DFT results

When orthorhombic SnRb$_{2}$Po$_{2}$ (Ibam) is calculated with r²SCAN, the ρ is 4.809 g cm⁻³, the mean nearest-neighbour distance is 3.409 angstrom, the lattice parameter a is 8.060 angstrom, the lattice parameter b is 15.45 angstrom, the c-axis length is 7.848 angstrom and the ⟨d$_{NN}$⟩ (Sn site, 4-fold coordination) is 3.168 angstrom.
We ran r²SCAN on half-Heusler NiYSb (-1.6% (001) biaxial strain) and found that its ρ is 7.225 g cm⁻³, its mean nearest-neighbour distance is 2.720 angstrom, its shortest center-to-vertex distance in the Ni coordination polyhedron is 2.720 angstrom, its longest center-to-vertex distance in the Ni coordination polyhedron is 2.720 angstrom and its strain along the (001) plane normal is 0.753 %.
When orthorhombic SnIrCuSe$_{4}$ (Imma) is calculated with r²SCAN, the ρ is 7.475 g cm⁻³, the mean nearest-neighbour distance is 2.487 angstrom, the lattice parameter a is 7.571 angstrom, the lattice parameter b is 7.605 angstrom, the c-axis length is 10.65 angstrom and the ⟨d$_{NN}$⟩ (Ir site, 6-fold coordination) is 2.523 angstrom.
When rhombohedral AuPt$_{2}$NiSc$_{4}$ (R$\bar{3}$m) is calculated with r²SCAN, the ρ is 9.664 g cm⁻³, the mean nearest-neighbour distance is 2.761 angstrom, the lattice parameter a is 4.634 angstrom, the c-axis length is 22.89 angstrom and the ⟨d$_{NN}$⟩ (Au site, 8-fold coordination) is 2.884 angstrom.